Li2Mn7Bi8 [P-3m1] | r2SCAN+rVV10 | formation enthalpy: -0.1 eV/atom